Simulation summary

ordered FeSi₃.₅Ge₀.₅As₁.₅P₂.₅ in P1 by r2SCAN+rVV10 (remark: doubtful: it includes the strain energy of another functional's geometry) => E_mix (ref. Fe₂Si₈As₃P₅ and Fe₂Ge₈As₃P₅, both P1) 8.685 meV atom⁻¹